DFT results

compound  space group  functional  result
ScZrPdPt  F-43m  r2SCAN meta-GGA  average volume of scandium atoms by Bader partitioning 10.5 Å3; average volume of zirconium atoms by Bader partitioning 13.8 Å3; average volume of palladium atoms by Bader partitioning 22.2 Å3; average volume of platinum atoms by Bader partitioning 26.4 Å3
Zn₂NiV₃O₈  C2  r²SCAN+U  average volume of zinc atoms by Bader partitioning 10.6 Å3; average volume of nickel atoms by Bader partitioning 8.6 Å3; average volume of vanadium atoms by Bader partitioning 7.4 Å3; average volume of oxygen atoms by Bader partitioning 11.8 Å3
SrRh₃Sn₂  P6/mmm  r2SCAN meta-GGA  average volume of strontium atoms by Bader partitioning 19.2 Å3; average volume of rhodium atoms by Bader partitioning 21.9 Å3; average volume of tin atoms by Bader partitioning 18.7 Å3
CuNiS₂  P-4m2  r2SCAN meta-GGA  average volume of copper atoms by Bader partitioning 12.7 Å3; average volume of nickel atoms by Bader partitioning 11.9 Å3; average volume of sulfur atoms by Bader partitioning 21.3 Å3
Tl3Ce2NpS6  C2/m  r²SCAN+rVV10  average volume of thallium atoms by Bader partitioning 30.8 Å3; average volume of cerium atoms by Bader partitioning 20.5 Å3; average volume of neptunium atoms by Bader partitioning 21.1 Å3; average volume of sulfur atoms by Bader partitioning 29.8 Å3
Ni₇AlSi₂  I4/mmm  r2SCAN meta-GGA  average volume of nickel atoms by Bader partitioning 12.9 Å3; average volume of aluminum atoms by Bader partitioning 5.4 Å3; average volume of silicon atoms by Bader partitioning 10.5 Å3
ZnW₂O₆  Cc  r²SCAN+U  average volume of zinc atoms by Bader partitioning 9.3 Å3; average volume of tungsten atoms by Bader partitioning 9.8 Å3; average volume of oxygen atoms by Bader partitioning 12.9 Å3
Ba3Ce2ZrAs6  C2/m  r²SCAN+rVV10  average volume of barium atoms by Bader partitioning 28.0 Å3; average volume of cerium atoms by Bader partitioning 20.9 Å3; average volume of zirconium atoms by Bader partitioning 15.6 Å3; average volume of arsenic atoms by Bader partitioning 35.1 Å3
Sr₈Ru₃N₈  C2/m  r2SCAN meta-GGA  average volume of strontium atoms by Bader partitioning 18.8 Å3; average volume of ruthenium atoms by Bader partitioning 25.7 Å3; average volume of nitrogen atoms by Bader partitioning 17.6 Å3
LiCu₂AsSe₄  I-42m  r2SCAN meta-GGA  average volume of lithium atoms by Bader partitioning 3.9 Å3; average volume of copper atoms by Bader partitioning 15.3 Å3; average volume of arsenic atoms by Bader partitioning 19.0 Å3; average volume of selenium atoms by Bader partitioning 31.0 Å3
calcium yttrium aluminate  I4mm  r2SCAN meta-GGA  average volume of calcium atoms by Bader partitioning 11.2 Å3; average volume of yttrium atoms by Bader partitioning 12.4 Å3; average volume of aluminum atoms by Bader partitioning 3.0 Å3; average volume of oxygen atoms by Bader partitioning 12.9 Å3
Pd3CuAl2  P4/mmm  r2SCAN meta-GGA  average volume of palladium atoms by Bader partitioning 19.7 Å3; average volume of copper atoms by Bader partitioning 11.5 Å3; average volume of aluminum atoms by Bader partitioning 6.1 Å3
YZr₃F₁₅  C2/c  r2SCAN meta-GGA  average volume of yttrium atoms by Bader partitioning 11.5 Å3; average volume of zirconium atoms by Bader partitioning 9.5 Å3; average volume of fluorine atoms by Bader partitioning 14.0 Å3
Na2LiNpCl8  P2/m  r²SCAN+U  average volume of sodium atoms by Bader partitioning 9.8 Å3; average volume of lithium atoms by Bader partitioning 4.2 Å3; average volume of neptunium atoms by Bader partitioning 17.1 Å3; average volume of chlorine atoms by Bader partitioning 35.1 Å3
ZnNiTe  R3m  r²SCAN+rVV10  average volume of zinc atoms by Bader partitioning 12.5 Å3; average volume of nickel atoms by Bader partitioning 12.3 Å3; average volume of tellurium atoms by Bader partitioning 33.0 Å3
Rb₂HgTiS₄  Fddd  r²SCAN+rVV10  average volume of rubidium atoms by Bader partitioning 30.0 Å3; average volume of mercury atoms by Bader partitioning 24.5 Å3; average volume of titanium atoms by Bader partitioning 10.0 Å3; average volume of sulfur atoms by Bader partitioning 34.5 Å3